1. ZrN(10-10) surface in No. 194, t_film = 11.0 Å: DFT (PBEsol) avg. NN distance r_NN 2.235 Å, geometric slab thickness excluding atomic radii 9.615 Å, shortest interatomic contact 2.190 Å